DFT results

Q: What does MACE-MPA-0 (machine-learned potential) give for CsPS2 (No. 166)?
A: The incompressibility is 37 GPa.

Q: What does HSE12 give for rhombohedral perovskite NbKO3?
A: The computed band gap Eg is 4.33 eV.

Task: estimate the PBEsol+SOC result for MnCoB (Ima2).
Answer: N(E) within ~0.4 eV of EF 0.962 states/eV per atom, maximum atom-resolved spin moment 2.023 μB and largest single-atom μ_orb (magnitude) 0.035 μB

Q: What does r2SCAN meta-GGA give for Ag2SiTe3 (Imm2) (remark: without LO-TO splitting)?
A: The ω_max(Γ) is 359 cm^-1.

Q: What does HSE06+D3(BJ) give for 1T-VSe2 (+4.5% shear, axes [1-100] and [11-20]) (remark: doubtful: the cells may be in different spin or electronic states, so their differences needn't come from the stated change)?
A: The N(E) within ~0.2 eV of EF is 0.167 states/eV per atom, the spin polarization P close to the Fermi level is 39.86 %, the maximum atom-resolved spin moment is 1.430 μB, the strain energy Es is -32.19 meV per atom and the shear stress is -1.116 GPa.

Q: What does PET-MAD-S 1.6 (machine-learned potential) give for RbScTe2 (R-3m)?
A: The stiffness matrix element C44 is 22.54 GPa, the polycrystalline Poisson's ratio ν (Hill average) is 0.234, the longitudinal sound velocity vl (polycrystalline) is 3.592 km/s, the transverse acoustic velocity vT in polycrystalline form is 2.116 km/s and the Debye characteristic temperature from elastic data is 215.1 K.

Q: What does rVV10 give for HgB2C8P8 (No. 164)?
A: The lowest optical phonon frequency at Γ (imaginary shown as negative) is -50.61 cm^-1.

Q: What does r²SCAN+rVV10 give for Fr3TeS (No. 174)?
A: The average electron effective mass is 0.26 m₀.